{"formula": "Ge(100)-(2×1), with one H on each dimer atom", "case": "reaction Ge-H* + SiMe3(NMe2) → Ge-NMe2* + SiHMe3 (SiMe3(NMe2) = (dimethylamino)trimethylsilane), 1.28 nm² cell, gas at 10 Pa", "xc": "transition-state theory on rev-vdW-DF2//r2SCAN+rVV10", "remark": "this method missed its lab check on sticking probabilities; with estimated vibrations", "log10 of the net rate per site in s⁻¹ at 150 °C, for this reaction in the absence of competing ones": -16.3, "log10 of the net rate per site in s⁻¹ at 250 °C, for this reaction in the absence of competing ones": -13.6, "log10 of the net rate per site in s⁻¹ at 350 °C, for this reaction in the absence of competing ones": -11.7, "log10 of the net rate per site in s⁻¹ at 450 °C, for this reaction in the absence of competing ones": -10.3}
{"formula": "p(2×2) asymmetric-dimer structure of clean Si(100)", "case": "reaction SiH3Me → SiH2Me* + H* (SiH3Me = methylsilane), 1.18 nm² cell, gas at 10 Pa", "xc": "transition-state theory on r2SCAN+rVV10", "remark": "this method missed its lab check on sticking probabilities; a lower path may exist", "log10 of the net rate per site in s⁻¹ at 150 °C, for this reaction in the absence of competing ones": 4.0, "log10 of the net rate per site in s⁻¹ at 250 °C, for this reaction in the absence of competing ones": 3.5, "log10 of the net rate per site in s⁻¹ at 350 °C, for this reaction in the absence of competing ones": 3.1, "log10 of the net rate per site in s⁻¹ at 450 °C, for this reaction in the absence of competing ones": 2.8}
{"formula": "AlN(0001), with NH2 on three in four of the top Al atoms and NH3 on the rest", "case": "reaction N-H* + MoO2Br2 → N-MoO2Br* + HBr, 1.00 nm² cell, gas at 10 Pa", "xc": "transition-state theory on HSE06-D3(BJ)//r2SCAN+rVV10", "remark": "r2SCAN+rVV10 missed its lab check on sticking probabilities; includes a surface proton's move; the adsorbed by-product has given its proton to another atom; the polar slab has an unscreened field", "log10 of the net rate per site in s⁻¹ at 150 °C, for this reaction in the absence of competing ones": 2.7, "log10 of the net rate per site in s⁻¹ at 250 °C, for this reaction in the absence of competing ones": 2.3, "log10 of the net rate per site in s⁻¹ at 350 °C, for this reaction in the absence of competing ones": 1.9, "log10 of the net rate per site in s⁻¹ at 450 °C, for this reaction in the absence of competing ones": 1.6}
{"formula": "bare Ru(0001) slab", "case": "reaction Ta(NMe2)5 → Ta(NMe2)4* + NMe2* (Ta(NMe2)5 = pentakis(dimethylamido)tantalum) at a full inhibitor layer of butanethiol (bound by BuSH → C4H9S* + ½ H2; 5.7 per nm²), 1.57 nm² cell, gas at 10 Pa", "xc": "transition-state theory on optB88-vdW//r2SCAN+rVV10", "remark": "not checked against measurements; a surface atom is drawn up, over an unknown barrier; from a constrained structure, not a true saddle; the final products' energy is unknown; the top may be a constrained point on the way into the layer; with estimated vibrations", "log10 of the net rate per site in s⁻¹ at 150 °C, for this reaction in the absence of competing ones": -74.2, "log10 of the net rate per site in s⁻¹ at 250 °C, for this reaction in the absence of competing ones": -61.3, "log10 of the net rate per site in s⁻¹ at 350 °C, for this reaction in the absence of competing ones": -52.4}
{"formula": "bare Mo(110)", "case": "reaction MoO2Cl2 → MoO2Cl* + Cl* at a full inhibitor layer of ethanethiol (bound by EtSH → C2H5S* + ½ H2; 5.9 per nm²), 1.54 nm² cell, gas at 10 Pa", "xc": "transition-state theory on rev-vdW-DF2//r2SCAN+rVV10", "remark": "not checked against measurements; from a constrained structure, not a true saddle; the adsorbed precursor is ionized, so this holds only at about one per cell; the product can fall back, so it assumes a further step that takes 1 s; the top may be a constrained point on the way into the layer; with estimated vibrations", "log10 of the net rate per site in s⁻¹ at 250 °C, for this reaction in the absence of competing ones": -3.5, "log10 of the net rate per site in s⁻¹ at 400 °C, for this reaction in the absence of competing ones": -2.8, "log10 of the net rate per site in s⁻¹ at 550 °C, for this reaction in the absence of competing ones": -3.5}
{"formula": "amorphous SiO₂ with 4.1 OH per 100 Å² of surface", "case": "reaction Ru(PhEt)(Et-chd) → Ru(PhEt)* + Et-chd (Ru(PhEt)(Et-chd) = (1-ethyl-1,4-cyclohexadiene)(ethylbenzene)ruthenium) at a full inhibitor layer of acetic acid (bound by AcOH + OH* → C2H3O2* + H2O; 3.4 per nm²), less one molecule per cell,, 1.45 nm² cell, gas at 10 Pa", "xc": "transition-state theory on rev-vdW-DF2//r2SCAN+rVV10", "remark": "not checked against measurements; crowded by its periodic images; from a constrained structure, not a true saddle; one patch of a glass that a learned potential made; the constraint may raise the top; the separated products may be too high; the slab has a lower form; the true top may be higher; with estimated vibrations", "log10 of the net rate per site in s⁻¹ at 150 °C, for this reaction in the absence of competing ones": -25.6, "log10 of the net rate per site in s⁻¹ at 250 °C, for this reaction in the absence of competing ones": -21.1, "log10 of the net rate per site in s⁻¹ at 350 °C, for this reaction in the absence of competing ones": -18.0}
{"formula": "amorphous Al₂O₃ with 7.2 OH per 100 Å² of surface", "case": "reaction OH* + EtOH → OEt* + H2O (EtOH = ethanol), 1.11 nm² cell, gas at 10 Pa", "xc": "transition-state theory on optB88-vdW//r2SCAN+rVV10", "remark": "r2SCAN+rVV10 missed its lab check on sticking probabilities; one patch of a glass that a learned potential made; the slab has a lower form", "log10 of the net rate per site in s⁻¹ at 150 °C, for this reaction in the absence of competing ones": 2.7, "log10 of the net rate per site in s⁻¹ at 250 °C, for this reaction in the absence of competing ones": 2.3, "log10 of the net rate per site in s⁻¹ at 350 °C, for this reaction in the absence of competing ones": 1.9, "log10 of the net rate per site in s⁻¹ at 450 °C, for this reaction in the absence of competing ones": 1.7}
{"formula": "Cu₂O(100) slab with 5.6 bridge-bonded OH per nm² (native Cu oxide model)", "case": "reaction C5H7O2* + H* → Hacac at a full inhibitor layer of acetylacetone (enol) (bound by Hacac + OH* → C5H7O2* + H2O; 2.8 per nm²), 1.43 nm² cell", "xc": "transition-state theory on optB88-vdW//r2SCAN+rVV10", "remark": "r2SCAN+rVV10 missed its lab check on layers' densities and losses; the saddle may be that of another motion", "log10 of the net rate per site in s⁻¹ at 150 °C, for this reaction in the absence of competing ones": -16.5, "log10 of the net rate per site in s⁻¹ at 250 °C, for this reaction in the absence of competing ones": -9.8, "log10 of the net rate per site in s⁻¹ at 350 °C, for this reaction in the absence of competing ones": -5.3, "log10 of the net rate per site in s⁻¹ at 450 °C, for this reaction in the absence of competing ones": -2.0}
{"formula": "amorphous HfO₂ with 6.7 OH per 100 Å² of surface", "case": "reaction [C2H5S]* + Hf(NMe2)4 → NMe2* + [C2H5S]Hf(NMe2)3 (Hf(NMe2)4 = tetrakis(dimethylamido)hafnium) at a full inhibitor layer of ethanethiol (bound by EtSH + OH* → C2H5S* + H2O; 3.3 per nm²), 1.19 nm² cell, gas at 10 Pa", "xc": "transition-state theory on r2SCAN+rVV10", "remark": "not checked against measurements; from a constrained structure, not a true saddle; in the adsorbed product the ligand only bridges to the surface; one patch of a glass that a learned potential made; the products lie above the transition state; with estimated vibrations", "log10 of the net rate per site in s⁻¹ at 150 °C, for this reaction in the absence of competing ones": -8.3, "log10 of the net rate per site in s⁻¹ at 250 °C, for this reaction in the absence of competing ones": -8.2, "log10 of the net rate per site in s⁻¹ at 350 °C, for this reaction in the absence of competing ones": -8.1}
{"formula": "amorphous Si3N4 with 4.3 NH2 and 4.3 NH per nm²", "case": "reaction Ru(tmm)(CO)3 → Ru(tmm)(CO)2* + CO (Ru(tmm)(CO)3 = tricarbonyl(trimethylenemethane)ruthenium) at a full inhibitor layer of 2,2,6,6-tetramethyl-3,5-heptanedione (enol) (bound by Hthd + NH2* → C11H19O2* + NH3; 1.7 per nm²), 1.16 nm² cell, gas at 10 Pa", "xc": "transition-state theory on r2SCAN+rVV10", "remark": "not checked against measurements; from a constrained structure, not a true saddle; its edge-sharing tetrahedra may be unusually reactive; one patch of a glass that a learned potential made; the final products' energy is unknown; the slab has a lower form; with estimated vibrations", "log10 of the net rate per site in s⁻¹ at 150 °C, for this reaction in the absence of competing ones": -55.7, "log10 of the net rate per site in s⁻¹ at 250 °C, for this reaction in the absence of competing ones": -45.1, "log10 of the net rate per site in s⁻¹ at 350 °C, for this reaction in the absence of competing ones": -37.8}
{"formula": "bare TiN(100) surface", "case": "reaction Mo(C6H6)2 → C12H11Mo* + H* (by C-H scission, on the surface's metal atoms) at a full inhibitor layer of aniline (bound by aniline → C6H6N* + ½ H2; 4.5 per nm²), less one molecule per cell,, 1.78 nm² cell, gas at 10 Pa", "xc": "transition-state theory on rev-vdW-DF2//r2SCAN+rVV10", "remark": "not checked against measurements; a structure isn't fully relaxed; assumes that the H is carried off; other bonds change too; with estimated vibrations", "log10 of the net rate per site in s⁻¹ at 150 °C, for this reaction in the absence of competing ones": -4.8, "log10 of the net rate per site in s⁻¹ at 250 °C, for this reaction in the absence of competing ones": -3.9, "log10 of the net rate per site in s⁻¹ at 350 °C, for this reaction in the absence of competing ones": -3.2}
{"formula": "bare W(110) slab", "case": "reaction Ta(NtBu)(NMe2)3 → Ta(NtBu)(NMe2)2* + NMe2* (Ta(NtBu)(NMe2)3 = (tert-butylimido)tris(dimethylamido)tantalum) at a full inhibitor layer of (dimethylamino)trimethylsilane (bound by SiMe3(NMe2) → SiC5H14N* + ½ H2; 2.0 per nm²), 1.48 nm² cell, gas at 10 Pa", "xc": "transition-state theory on optB88-vdW//r2SCAN+rVV10", "remark": "not checked against measurements; the inhibitors move aside, over an unknown barrier; the product can fall back, so it assumes a further step that takes 1 s; with estimated vibrations", "log10 of the net rate per site in s⁻¹ at 150 °C, for this reaction in the absence of competing ones": -34.6, "log10 of the net rate per site in s⁻¹ at 250 °C, for this reaction in the absence of competing ones": -31.7, "log10 of the net rate per site in s⁻¹ at 350 °C, for this reaction in the absence of competing ones": -29.6}